{"compound": "hexagonal WSe2(0001) covered by fcc Pd(111)", "method": "r2SCAN+rVV10", "remark": "this method failed a lab check: work of separation", "W_sep [J/m^2]": 1.28}